DFT results

DFT-r2SCAN run on orthorhombic Al₄Co₂IrNi (Pmm2) (remark: doubtful; without LO-TO splitting) finished: top optical phonon = 400 cm-1
MACE-MPA-0 (machine-learned potential) run on AgBa2Fe2N3 (Cc) (remark: without LO-TO splitting) finished: top optical phonon = 500 cm-1
EAM (force field) run on hexagonal Co₂Cu₃Ta₃ (P6̄2m) (remark: without LO-TO splitting) finished: top optical phonon = 277 cm-1
PET-OMat-S (machine-learned potential) run on V2Cu (P-3m1) (remark: without LO-TO splitting) finished: top optical phonon = 259 cm-1
DFT-PBEsol run on In3GaP3Sb (Amm2) (remark: without LO-TO splitting) finished: top optical phonon = 323 cm-1
MACE-MPA-0 (machine-learned potential) run on orthorhombic ordered NiGe₁.₅Si₀.₅ (Aem2) (remark: without LO-TO splitting) finished: top optical phonon = 297 cm-1
MACE-MPA-0 (machine-learned potential) run on tetragonal Li₄O₅U (I4/m) (remark: without LO-TO splitting) finished: top optical phonon = 699 cm-1
PET-OMat-S (machine-learned potential) run on hexagonal Ge₆Ru₆Ti (P6/mmm) (remark: without LO-TO splitting) finished: top optical phonon = 340 cm-1
EAM (force field) run on CoPtNi5 (R3m) (remark: without LO-TO splitting) finished: top optical phonon = 310 cm-1
PET-OMat-S (machine-learned potential) run on cubic FeMnMoZn (F4̄3m) (remark: without LO-TO splitting) finished: top optical phonon = 250 cm-1
PET-OMAD-S (machine-learned potential) run on trigonal Ag₂As₄Sr₃Zn₂ (P3̄m1) (remark: without LO-TO splitting) finished: top optical phonon = 210 cm-1
PET-OMat-S (machine-learned potential) run on cubic Au₇Ru (Fm3̄m) (remark: without LO-TO splitting) finished: top optical phonon = 153 cm-1
DFT-HSE06 run on cubic HfLiNi₄ (F4̄3m) (remark: without LO-TO splitting) finished: top optical phonon = 385 cm-1
DFT-PBEsol run on CdSb2SeSCl2 (Cm) (remark: without LO-TO splitting) finished: top optical phonon = 277 cm-1
SevenNet-l3i5 (machine-learned potential) run on PbBeSTe (I-4m2) (remark: without LO-TO splitting) finished: top optical phonon = 684 cm-1
SevenNet-0 (machine-learned potential) run on rhombohedral Ni₉ScY₂ (R3̄m) (remark: without LO-TO splitting) finished: top optical phonon = 316 cm-1
PET-OMat-S (machine-learned potential) run on tetragonal CoFe₂NiTi (P4mm) (remark: without LO-TO splitting) finished: top optical phonon = 279 cm-1
PET-OMat-S (machine-learned potential) run on tetragonal BiFeO₄ (I4₁md) (remark: without LO-TO splitting) finished: top optical phonon = 644 cm-1
MACE-MPA-0 (machine-learned potential) run on orthorhombic AsSe₄Y₅ (Immm) (remark: without LO-TO splitting) finished: top optical phonon = 191 cm-1
DFT (LDA) run on hexagonal FGeKO₃Sr (P6̄m2) (remark: without LO-TO splitting) finished: top optical phonon = 857 cm-1
DFT-PBEsol run on Y2W (I4/mmm), at 8 GPa (remark: without LO-TO splitting) finished: top optical phonon = 204 cm-1
PET-OMat-S (machine-learned potential) run on tetragonal NpSbSe (P4/nmm) (remark: without LO-TO splitting) finished: top optical phonon = 148 cm-1
DFT-r2SCAN run on orthorhombic O₉Ta₃Y (Pnma), keeping the LaTa₃O₉ lattice (remark: without LO-TO splitting) finished: top optical phonon = 885 cm-1
GFN1-xTB (tight binding) run on trigonal As₄Ga₃Sb (P3m1) (remark: without LO-TO splitting) finished: top optical phonon = 241 cm-1